Formula  Case  Method  Remark  Result
the gas-phase oxidative addition RhCl(CO)2 + CH3OH → RhH(CH3O)Cl(CO)2  -  PW6B95-D3(BJ)//ωB97X-D3(BJ)  the same calculation in ωB97M-V missed its lab check on transition metals' reaction enthalpies  molar reaction enthalpy ΔrH at T = 298 K 41.6 kJ mol⁻¹
the gas-phase reaction RuCp2 + Si(NH2)4 → Ru(NHSi(NH2)3)Cp + CpH  second reactant: a molecular model of an amino group; surface modeled: silicon nitride  PW6B95-D3(BJ)//ωB97X-D3(BJ)  not checked against measurements; the new group bends back onto the metal, which a surface may not allow  molar reaction enthalpy ΔrH at T = 298 K 207.9 kJ mol⁻¹
gas-phase reaction GaH2(OMe) → GaH + MeOH  -  PBE0-D3(BJ)  not checked against measurements  ΔH(298 K) of reaction 126.7 kJ mol⁻¹; ΔS_rxn at 298 K and 1 bar 135 J/(mol K)
the gas-phase reaction MoOCl4 + Si(OOH)(OSiH3)3 → Mo(OOSi(OSiH3)3)(OH)Cl4  second reactant: a molecular model of a hydroperoxide; surface modeled: silica  PW6B95-D3(BJ)//ωB97X-D3(BJ)  not checked against measurements  molar reaction enthalpy ΔrH at T = 298 K 14.2 kJ mol⁻¹